DFT results

Task: estimate the DD-PBE0 on r²SCAN+rVV10 geometries result for perovskite BaTiO3:Hf (6 Hf_Ti per 8 f.u.) (one quasirandom arrangement, vanishing stress tensor, sp. gr. P4mm) (remark: not checked against measurements).
Answer: calculated energy band gap 4.72 eV